First-principles data

crystal, symmetry, method, result
Ag1 K2 O12 Pu3, "C2/m, no. 12", r2SCAN meta-GGA, electron density of states mass 3.1 m_e; effective density of conduction states at 300 K 1.4e+20 per cm³; distance to the next conduction band of its spin 0.09 eV; hole mass 6.4 m_e; hole density of states mass 7.0 m_e; effective density of valence states at 300 K 4.6e+20 per cm³
EuCm₃(PO₄)₄, "Cm, no. 8", r2SCAN meta-GGA, electron density of states mass 17 m_e; effective density of conduction states at 300 K 1.7e+21 per cm³; distance to the next conduction band of its spin 4.35 eV; distance to the conduction bottom of the other spin 3.93 eV; hole mass 22 m_e; hole density of states mass 14 m_e